Relaxed structures from a DFT study of a free-standing (010) film of 4 cation layers cut from polar orthorhombic (Pca21) Hf0.5Zr0.5O2; polar axis c, Hf and Zr in alternate planes, bare

They can include metastable forms, forms that only their symmetry keeps from distorting, and reference structures, such as a clean host or a free molecule. Many lattices were held, and may come from another functional. Learned potentials proposed many of the starting structures, and made any amorphous part.

A film (4 Hf, 16 O and 4 Zr atoms), relaxed in r2SCAN+rVV10:
24
Lattice="5.0614 0 0 -0.0189 5.2481 0 0 0 23.8" pbc="T T F"
O 2.706 1.543 6.996
O 0.199 4.199 6.983
Zr 4.038 2.904 7.837
Hf 1.508 0.274 7.896
O 0.047 1.401 8.726
O 2.589 4.024 8.703
O 2.331 1.08 9.73
O 4.898 3.73 9.691
Hf 0.851 2.212 10.594
Zr 3.397 4.816 10.611
O 4.788 0.83 11.527
O 2.22 3.433 11.5
O 2.282 0.764 12.318
O 4.773 3.431 12.262
Zr 3.477 2.119 13.204
Hf 0.912 4.749 13.192
O 4.976 1.03 14.103
O 2.381 3.638 14.081
O 2.674 1.343 15.112
O 0.096 3.947 15.065
Hf 1.564 2.836 15.91
Zr 4.118 0.21 15.963
O 0.277 1.506 16.817
O 2.761 4.107 16.81
